Formula, System, Theory, Remark, Result
tetragonal O3PbTi, Ru(Ti) center, r²SCAN with HSE06 band edges, less sure for a partly filled d or f shell; the host's gap is unsure, transition level above valence band (+1/0) 1.33 eV; transition level below conduction band (+1/0) 1.73 eV
cuprite cuprous oxide, Er atom occupying a Cu lattice site, hybrid DFT (HSE06), "spin-orbit coupling matters here, and is left out; a less sure level; 4f levels left out", transition level above valence band (+2/+1) 1.20 eV; transition level below conduction band (+2/+1) 0.84 eV